Calculated properties

r2SCAN+rVV10 predicts that the reaction Si-O + HF → Si-F + H-O of one molecule with one Si-O bond in Na2Si2O5 in the amorphous state (scission of a representative 1.67 Å bond, with 4 O around the attacked silicon and 2 Si subtending 128° at the leaving oxygen) (remark: a learned potential made the glass; other bonds change too) has a zero-point correction to the energy of the molecule beside the bond before it reacts (relative to the free gas and the empty glass) of 0.05 eV and a zero-point correction to the reaction energy (from the free gas and the empty glass) of 0.11 eV.

r2SCAN+rVV10 gives the reaction Si-H + H2 → Si-H + H2 of one molecule with one Si-H bond in Si52N56H16 model of Si-rich a-SiN:H with 13% hydrogen content (for one typical Si–H bond of length 1.48 Å, with Si bound to 1 H and 3 N and the departing H bound to 1 Si) (remark: the glass is a bond-switching model) a zero-point correction to the energy of the molecule beside the bond before it reacts (relative to the free gas and the empty glass) of 0.09 eV.

r2SCAN+rVV10 predicts that the reaction Mg-O + H2 → Mg-H + H-O of one molecule with one Mg-O bond in amorphous MgSiO3 (at one 2.01 Å bond picked for a low transition state, with the attacked Mg bonded to 4 O, and the leaving O to 1 Si and 3 Mg at angles of 88°, 91° and 122° to the bond) (remark: a learned potential made the glass; includes a lasting rearrangement of the glass) has a zero-point correction to the energy of the molecule beside the bond before it reacts (relative to the free gas and the empty glass) of 0.19 eV.

r2SCAN+rVV10 gives the reaction Si-CH3 + CH3OH → Si-OCH3 + CH4 of one molecule with one Si-CH3 bond in amorphous organosilicate dielectric (SiCOH) containing one -CH3 group per silicon atom (simulated as Si22C22O33H66) (at a typical Si–C linkage of 1.84 Å, target Si bonded to 3 O and 1 C, leaving C to 3 H and 1 Si, with Si–C–X angles of 110°, 111° and 113°) (remark: the glass is a bond-switching model) a zero-point correction to the energy of the molecule beside the bond before it reacts (relative to the free gas and the empty glass) of 0.07 eV, a zero-point correction to the transition-state energy (relative to the free gas and the empty glass) of -0.05 eV and a zero-point correction to the reaction energy (from the free gas and the empty glass, with the by-product removed to the gas) of -0.01 eV.

r2SCAN+rVV10 predicts that the reaction P-O + CH3OH → P-OCH3 + H-O of one molecule with one P-O bond in PSG with a 1:8 P:Si atomic ratio (modeled as Si32P4O74) (for cleavage of an individual 1.58 Å P–O bond chosen for a low-lying transition state, target P bearing 4 O, departing O shared by 1 P and 1 Si, bridging angle 137°) (remark: the glass is a bond-switching model) has a zero-point correction to the energy of the molecule beside the bond before it reacts (relative to the free gas and the empty glass) of 0.04 eV and a zero-point correction to the reaction energy (from the free gas and the empty glass) of 0.11 eV.

r2SCAN+rVV10 gives the reaction Si-N + H2 → Si-H + H-N of one molecule with one Si-N bond in Si4O5N2 in the amorphous state (one representative 1.71 Å bond, attacked Si coordinated by 1 O and 3 N, leaving N by 3 Si at 113° and 119° to that bond) (remark: a learned potential made the glass) a zero-point correction to the energy of the molecule beside the bond before it reacts (relative to the free gas and the empty glass) of 0.07 eV.